Simulation summary

m-HfO2, Y-Ti pair (Y(Hf)–Ti(Hf)), charge -1, atom: Y with 7 O at 2.16 to 2.35 Å, part of the defect
functional: PBEsol ΔSCF on r²SCAN geometries
remark: such values missed their lab check, which had only other elements
Y 3d core-level shift with respect to Y_Hf in the -1 charge state: 0.18 eV

reaction Hf(MeCp)2* + H* → Hf(MeCp)* + MeCpH* on Si-terminated HfSi(210) (axes b < c < a), MeCpH: 1-methylcyclopentadiene
functional: harmonic transition-state theory on r²SCAN+rVV10//rev-vdW-DF2
remark: the same calculation in rev-vdW-DF2 missed its lab check on barriers; only an estimate, as no saddle converged
log10(k_rev/s⁻¹) at 300 °C, per site at unit coverages: 11.4